Q: What does RPBE give for a single Co adatom on the Co_0.75Ti_0.25 surface alloy on Co(0001) (alloyed in the top layer only) (remark: the added element's arrangement is assumed)?
A: The adatom–Co bond length (shortest) at the most stable site is 2.28 Å, the adatom z coordinate at its ground-state site, with the clean surface's topmost atom at z = 0 is 1.46 Å, the Bader charge at the lowest-energy site is -0.10 e and the adatom spin moment magnitude (Hirshfeld) at the preferred adsorption site is 2.08 μB.